First-principles data

DFT (r2SCAN) run on ScNb2Fe9 intermetallic in R-3m, rhombohedral finished: ρλ figure of merit along the worst transport axis = 28.9 ×10⁻¹⁶ Ω m², spin polarization of the current = 21 %
DFT (r2SCAN) run on NbWMn4 intermetallic in P-3m1, trigonal finished: ρλ figure of merit along the worst transport axis = 38.6 ×10⁻¹⁶ Ω m²
r2SCAN+rVV10 run on Cu2NbSe4 in P-42m finished: ρλ figure of merit along the worst transport axis = 42.2 ×10⁻¹⁶ Ω m², spin polarization of the current = -38 %
DFT (r2SCAN) run on Hf2Cu2Ga intermetallic in P4/mbm, tetragonal finished: ρλ figure of merit along the worst transport axis = 26.8 ×10⁻¹⁶ Ω m²
DFT (r2SCAN) run on Sc2GaAl2 intermetallic in Amm2, orthorhombic finished: ρλ figure of merit along the worst transport axis = 23.1 ×10⁻¹⁶ Ω m²
DFT (r2SCAN) run on Bi6SbO12 in R-3, rhombohedral finished: ρλ figure of merit along the worst transport axis = 55.1 ×10⁻¹⁶ Ω m²
DFT (r2SCAN) run on hafnium zirconium nitride (Hf3Zr5N2) in Ibam, orthorhombic finished: ρλ figure of merit along the worst transport axis = 28.1 ×10⁻¹⁶ Ω m²
DFT (r2SCAN) run on lanthanum zinc germanide (La3Zn2Ge2) in Immm, orthorhombic finished: ρλ figure of merit along the worst transport axis = 203 ×10⁻¹⁶ Ω m²
DFT (r2SCAN) run on MgAu3Ge in P-1 finished: ρλ figure of merit along the worst transport axis = 27.8 ×10⁻¹⁶ Ω m²
DFT (r2SCAN) run on Y2Au4Ga3Al intermetallic in P-4m2, tetragonal finished: ρλ figure of merit along the worst transport axis = 14.4 ×10⁻¹⁶ Ω m²
DFT (r2SCAN) run on CoNi2 intermetallic in Pnma, orthorhombic finished: ρλ figure of merit along the worst transport axis = 11.5 ×10⁻¹⁶ Ω m², spin polarization of the current = 79 %
DFT (r2SCAN) run on Ni6Pd2Pt in P42/mnm finished: ρλ figure of merit along the worst transport axis = 9.78 ×10⁻¹⁶ Ω m², spin polarization of the current = 57 %
DFT (r2SCAN) run on ScPt3Ga2 intermetallic in P63/mmc, hexagonal finished: ρλ figure of merit along the worst transport axis = 28.2 ×10⁻¹⁶ Ω m²
r2SCAN+rVV10 run on Ca4BiAsN in I4mm, tetragonal finished: ρλ figure of merit along the worst transport axis = 48.7 ×10⁻¹⁶ Ω m²
DFT (r2SCAN) run on BaNi2Cu in R3m finished: ρλ figure of merit along the worst transport axis = 48.0 ×10⁻¹⁶ Ω m², spin polarization of the current = 44 %
DFT (r2SCAN) run on zirconium titanium germanide (Zr2Ti3Ge4) in P21/c, monoclinic finished: ρλ figure of merit along the worst transport axis = 29.4 ×10⁻¹⁶ Ω m²